Q: What does r²SCAN give for MgZnPtO4 (Imma)?
A: The electron effective mass is 0.47 m_e.

Q: What does r²SCAN give for Cu2Ga2SeTe3 (#5) (-2.4% isotropic strain within the (001) plane) (remark: without LO-TO splitting)?
A: The top zone-centre optical mode is 233 cm⁻¹.

Q: What does r²SCAN give for WTiSi3C5 (P3m1) (-2.4% uniaxial strain along [11-20])?
A: The lowest ω_opt(Γ) (< 0 if imaginary) is 73.50 cm⁻¹.

Q: What does BEEF-vdW give for ZrSn2Se6 (#12) (remark: doubtful: it relaxed to a cell whose proportions differ from the given one's by over 8%)?
A: The theoretical smallest direct gap is 0.442 eV.